crystal & system & method & remark & ¹⁷O QCC (C_Q) [MHz] & electric-field-gradient (EFG) asymmetry η \\
\hline
low-density amorphous InGaZnO₄ (5.53 g/cm³) & O atom (bonded to 1 Ga and 2 Zn; 3.69 Å from the defect) at interstitial H (charge -1; as a hydroxyl; nearest metals Zn at 2.5 Å, Zn at 2.5 Å, Zn at 2.7 Å, Zn at 3.2 Å and Zn at 3.6 Å) & DFT (r2SCAN) & such values missed their lab check; a learned potential made the glass; it may ionize in a larger cell; metals trap two of the electrons, and in HSE06 such forms are almost never as stable as charge +1; includes a lasting rearrangement of the glass & 4.93 & 0.58 \\